DFT results

LAK predicts that L12 Pt₃Sn (Pm-3m) (r2SCAN-relaxed structure) (remark: the lattice has imaginary phonons at 295 K in one or more functionals) has a ρ₀λ product (constant mean free path approximation) of 32.2 ×10⁻¹⁶ Ω m².
r²SCAN + spin-orbit coupling predicts that tetragonal Ta₂Be (I4/mcm) (r2SCAN-relaxed structure) has a ρλ along the a axis at constant λ of 14.2 ×10⁻¹⁶ Ω m², a (ρ₀λ)_c, constant mean free path of 9.56 ×10⁻¹⁶ Ω m² and a resistivity scaling figure of merit ρλ (constant-λ approximation, from orientation-averaged σ) of 12.2 ×10⁻¹⁶ Ω m².
hybrid DFT (HSE06) predicts that orthorhombic Ca₂Zn₃Sn₆ (Cmcm) (geometry optimized at the r²SCAN level, axis convention c < a < b) has a ρλ along the a axis at constant λ of 28.3 ×10⁻¹⁶ Ω m², a ρλ along the b axis at constant λ of 52.7 ×10⁻¹⁶ Ω m², a (ρ₀λ)_c, constant mean free path of 27.1 ×10⁻¹⁶ Ω m² and a resistivity scaling figure of merit ρλ (constant-λ approximation, from orientation-averaged σ) of 32.9 ×10⁻¹⁶ Ω m².
hybrid DFT (HSE06) gives AlB2-type niobium diboride (r2SCAN-relaxed structure) a ρλ along the a axis at constant λ of 6.08 ×10⁻¹⁶ Ω m², a (ρ₀λ)_c, constant mean free path of 5.93 ×10⁻¹⁶ Ω m² and a resistivity scaling figure of merit ρλ (constant-λ approximation, from orientation-averaged σ) of 6.03 ×10⁻¹⁶ Ω m².